{"formula": "SrTiO3 (perovskite)", "case": "(110) film at +3% biaxial strain, space group Cc, pseudocubic axes a ≤ b", "xc": "PBEsol on r2SCAN+rVV10 geometries", "remark": "not checked against measurements", "average Born effective charge of Sr along the a axis [e]": 2.54, "site-averaged b-axis Born effective charge of strontium [e]": 2.54, "Born effective charge along c averaged over all Sr ions [e]": 2.60, "average Born effective charge of Ti along the a axis [e]": 6.61, "site-averaged b-axis Born effective charge of titanium [e]": 6.61, "Born effective charge along c averaged over all Ti ions [e]": 5.91}